First-principles data

crystal	method	result
a (10-11) grain boundary in Ru with O in hole 1, in a 2-fold cell	r2SCAN (our DFT code, on a learned potential's structure, coarse mesh)	segregation energy per defect -0.75 eV
a (10-11) grain boundary in Ru with S in hole 2	LDA (Quantum ESPRESSO, on a learned potential's structure, mesh ang: 32)	segregation energy per defect -1.21 eV; boundary energy -0.85 J/m²
a (10-13) grain boundary in Ru with C in hole 1 and O in hole 2	r2SCAN meta-GGA	segregation energy per defect -0.85 eV; boundary energy -0.42 J/m²; excess volume 0.726 Å
Σ17(530) GB of Mo with its spacious and compact Mo sites both vacant	r2SCAN meta-GGA	segregation energy per defect -2.09 eV; boundary energy 3.108 J/m²; excess volume 0.287 Å
Σ5(310) GB in Mo with S substituted at the expanded site (3× supercell)	LDA (VASP, on a learned potential's structure, mesh ang: 32)	segregation energy per defect -1.37 eV; boundary energy 1.34 J/m²
Σ5(310) grain boundary in copper with carbon segregated to interstitial site 1	r2SCAN (VASP, on a learned potential's structure, cutoff ev: 450, mesh ang: 45)	segregation energy per defect -0.69 eV; boundary energy 0.42 J/m²
Σ11(113) GB in Rh with interstitial B at site 1	r2SCAN meta-GGA	segregation energy per defect -0.71 eV; boundary energy -0.44 J/m²; excess volume 0.485 Å; specific resistance 0.352 fΩ m²
Cu Σ19(331) GB with S_Cu at the loose site	LDA (VASP, on a learned potential's structure, mesh ang: 32)	segregation energy per defect -0.53 eV
W Σ3(112) grain boundary with a vacancy at the loose site	r2SCAN meta-GGA	segregation energy per defect -3.47 eV; excess volume 0.0881 Å
Σ17(410) Mo grain boundary co-doped with O (interstitial, site 1) and S (substitutional, tight site)	r2SCAN meta-GGA	segregation energy per defect -2.14 eV; boundary energy 0.49 J/m²; excess volume 0.757 Å; specific resistance 1.042 fΩ m²
a Σ5(310) grain boundary in Cu, second form, with C in hole 2 and S for its tight atom	r2SCAN (VASP, on a learned potential's structure, cutoff ev: 450, mesh ang: 32)	segregation energy per defect -0.6 eV; boundary energy 0.35 J/m²
second variant of the Σ7(123) boundary in molybdenum with one carbon atom in interstice 1 and another substituting for the host atom at the crowded site	r2SCAN (VASP, on a learned potential's structure, cutoff ev: 450, grain ang: 13, mesh ang: 32, relaxed ang: 9, semicore: True)	segregation energy per defect -1.78 eV
Σ3(111) twin boundary in cobalt with nitrogen replacing the host atom at the small-volume site in a 4-fold supercell	r2SCAN (our DFT code)	segregation energy per defect 0.73 eV; boundary energy 0.72 J/m²
a Σ11(332) grain boundary in Cu with O in hole 1	r2SCAN meta-GGA	segregation energy per defect -1.01 eV; boundary energy 0.25 J/m²; excess volume 0.326 Å; specific resistance 0.49 fΩ m²
Σ13(134) grain boundary in rhodium with sulfur segregated to interstitial site 3	r2SCAN (our DFT code, on a learned potential's structure, mesh ang: 44)	segregation energy per defect -2.62 eV
O-doped Mo Σ17(530) grain boundary (interstitial site 1)	r2SCAN meta-GGA	segregation energy per defect -2.34 eV; boundary energy 0.78 J/m²; excess volume 0.435 Å; specific resistance 1.013 fΩ m²
Ir Σ7(123) GB + Si_i (site 2) + C_i (site 3)	r2SCAN meta-GGA	segregation energy per defect -0.96 eV; excess volume 0.994 Å
second configuration of the Ir Σ7(123) GB with Si segregated to interstitial site 3	r2SCAN meta-GGA	segregation energy per defect -1.94 eV; boundary energy 0.77 J/m²; excess volume 0.667 Å; specific resistance 0.72 fΩ m²
(11-22) grain boundary of ruthenium whose interstitial holes 2 and 3 are both filled by C	r2SCAN meta-GGA	segregation energy per defect -0.97 eV; boundary energy -0.53 J/m²; excess volume 0.420 Å; specific resistance 0.612 fΩ m²
a Σ9(221) grain boundary in Cu with C in hole 1 and O for its roomy atom	r2SCAN meta-GGA	segregation energy per defect -0.89 eV; boundary energy -0.63 J/m²; excess volume 1.15 Å
Σ27(552) boundary of Mo co-doped with C (interstitial site 2) and S (small-volume substitutional site)	HSE06 (VASP, on a learned potential's structure, coarse mesh)	segregation energy per defect -2.66 eV
a Σ3(112) grain boundary in W with H in hole 3 and P for its tight atom	r2SCAN (VASP, on a learned potential's structure, cutoff ev: 450, mesh ang: 32, semicore: True)	segregation energy per defect -0.46 eV
a (10-14) grain boundary in Ru, second form, with its tight atom taken out	LDA (VASP, on a learned potential's structure, mesh ang: 32)	segregation energy per defect -2.51 eV; boundary energy 2.417 J/m²
2-fold supercell of the Σ5(210) grain boundary in copper with phosphorus replacing the host atom at the small-volume site	r2SCAN meta-GGA	segregation energy per defect -0.98 eV; boundary energy 0.46 J/m²; excess volume 0.658 Å; specific resistance 0.533 fΩ m²